Simulation summary

Task: estimate the r²SCAN result for Ta-site Mg in amorphous Ta39Al14N47 (avg. over sites) (remark: not checked against measurements; a learned potential made the glass; sites were chosen for an easy hop of the host's atom).
Answer: vacancy binding energy, Eb, with a neighbouring Ta vacancy (positive if attractive) -0.25 eV

Q: What does PBEsol on r²SCAN geometries give for Ta-site Be in amorphous Ta40W35Si25 (avg. over sites) (remark: not checked against measurements; a learned potential made the glass; only 2 sites gave a value; sites were chosen for an easy hop of the host's atom)?
A: The vacancy binding energy, Eb, with a neighbouring Ta vacancy (positive if attractive) is -0.13 eV, the barrier to jump into a neighbouring Ta vacancy is 0.24 eV and the Q − Q_self for the vacancy hop, with Ta as the self-diffusing atom (barrier difference less binding) is -0.51 eV.